Pr4 S12 Si3 (No. 161) (evaluated at temperature T = 300 K) was studied in r²SCAN, where its frequency below which phonons contribute 50% of κ_L equals 41 1/cm and its frequency below which phonons contribute 90% of κ_L equals 123 1/cm.
Within r²SCAN, YIrO5 (C2/c) (remark: has imaginary modes; without LO-TO splitting) is found to have a highest optical phonon frequency at Γ of 840 1/cm.